Computed values

Calculations on Na3O4W [I-42m] with r²SCAN (remark: doubtful: a missing or small moment may come from starting with too little spin, or none) yield a formation energy of -2.00 eV/atom.
Calculations on Mg2Se3Ta [P-3m1] with WC (remark: doubtful: it includes the strain energy of another functional's geometry) yield a formation energy of -0.78 eV/atom.
Calculations on Fe4ReV5 [P4/mmm] with SevenNet-l3i5 (machine-learned potential) (remark: without LO-TO splitting) yield a highest zone-center phonon of 264 cm-1.
With GGA-PBEsol, we obtain for hexagonal Ge3Mn5 (ε_biax = -1.2% in the (0001) plane) a volume of 12.8 Å³/atom.
Calculations on In5Zn [Pmma] (in the unit cell of Mg5Zn) with SCAN yield a density of states within about 0.4 eV of the Fermi level of 0.421 states/eV per atom.
Calculations on BiNbO4 [Cmc21] (-1% [100] uniaxial strain) with LAK yield a theoretical band gap of 2.97 eV. When unstrained BiNbO4 (phase not stated) is measured, the band gap is 3.5 eV.
Calculations on Fe2PdPt6 [C2/m] with HISS yield a theoretical band gap of 0.00 eV.
With r²SCAN, we obtain for Ag2CdSnTe4 [I-42m] a formation energy of -0.27 eV/atom.